Computed values

| compound | symmetry | case | theory | result |
|---|---|---|---|---|
| GeS2 | I-42d, no. 122 | - | r²SCAN | lowest zone-centre optic mode frequency (negative when imaginary) 101.8 cm⁻¹; average κL at 300 K 7.180 W m-1 K-1; phonon thermal conductivity κph in the plane normal to c at 300 K 6.225 W m-1 K-1; c-axis phonon thermal conductivity κph at T = 300 K 9.092 W m-1 K-1; κl,avg (300 K, no isotope scattering) 7.389 W m-1 K-1 |
| Zr2BiSb | R3m | -1.5% uniaxial strain along [0001] | PBEsol | lowest zone-centre optic mode frequency (negative when imaginary) 108.5 cm⁻¹ |
| Hf2Ge | I4/mcm, no. 140 | [110] axis strained by +1%, remaining dimensions unchanged | r²SCAN | lowest zone-centre optic mode frequency (negative when imaginary) 90.27 cm⁻¹ |
| Nb3Mo3NiAl | Pmm2 | - | PET-OMat-S (machine-learned potential) | lowest zone-centre optic mode frequency (negative when imaginary) 96.40 cm⁻¹ |
| MgK2BrClI2 | Immm, no. 71 | - | r²SCAN | lowest zone-centre optic mode frequency (negative when imaginary) 40.48 cm⁻¹; average high-frequency dielectric constant 2.987; polarization-averaged long-wavelength refractive index 1.728 |
| Sr4N2HI | R-3m | - | PBEsol | lowest zone-centre optic mode frequency (negative when imaginary) 41.87 cm⁻¹; average high-frequency dielectric constant 5.788; polarization-averaged long-wavelength refractive index 2.406; Δn (ne − no) -0.016 |
| A15 Ta3Sb | - | - | HSE06 | lowest zone-centre optic mode frequency (negative when imaginary) 90.83 cm⁻¹ |
| PbPd2Mn | Fm-3m, no. 225 | lattice fixed to that of MnPd2Sn | MACE-MPA-0 (machine-learned potential) | lowest zone-centre optic mode frequency (negative when imaginary) 119.6 cm⁻¹ |